orthorhombic hafnium titanium tantalum silicide HfTiTa6Si4 [Amm2] was studied in HSE, where its longitudinal wave velocity of the polycrystalline aggregate equals 5.619 km s⁻¹, its transverse elastic wave velocity in the polycrystal equals 3.265 km s⁻¹ and its Debye temperature derived from elastic moduli equals 426.5 K.
cubic yttrium nitride Y4N3 [Pm-3m] was studied in r²SCAN, where its dimensionless electron–phonon coupling λ_el-ph equals 0.322 and its electronic mean free path ℓ at 300 K equals 6.054 nm.